First-principles data

According to DFT (PBEsol), ordered Ta0.5Nb2.5Ru in I4/mmm has a density of states within about 0.2 eV of the Fermi level of 0.622 states/eV per atom.